Computed values

r2SCAN+rVV10 gives a SnS-type PbSnSeTe monolayer with Sn and Se on top and Pb and Te on the bottom (uniform polarization reversal at fixed lattice, at the transition state) (remark: not checked against measurements) a Pb–Se bond length at 5-coordinated Pb of 2.77 Å, a minimum Pb–Te distance for 5-fold coordinated Pb of 3.18 Å, a longest Pb–Te bond length (5-fold coordinated Pb) of 3.25 Å, a minimum Sn–Se distance for 5-fold coordinated Sn of 2.91 Å, a longest Sn–Se bond length (5-fold coordinated Sn) of 3.54 Å and a Sn–Te bond length at 5-coordinated Sn of 2.92 Å.